H_i near the a-HfO2/1L-WSe2 interface, 5.3 Å into the amorphous HfO2 from interface 1, bonded to 1 O at charge +1, bonded to 3 Hf at charge -1, Fermi level at the VBM of monolayer WSe2, against H2 molecules by HSE06+D3(BJ) (remark: one site in one model; its depth differs with its charge; not checked against measurements) => formation energy of the defect with charge q = +1 -0.75 eV
SiBrCH3 surface species on tetragonal MoSi2(110) with Mo and Si in the outermost layer by optB88-vdW//rev-vdW-DF2 (remark: the same calculation in rev-vdW-DF2 missed its lab check; some starts fell apart, so it may be short-lived) => ΔEf [CH4(g)/SiH4(g)/HBr(g)/H2(g) reference] -1.59 eV